First-principles data

Within r²SCAN, Y2Pd4P3 in I-4m2 is found to have a magnetization M of 0.00 μB/atom.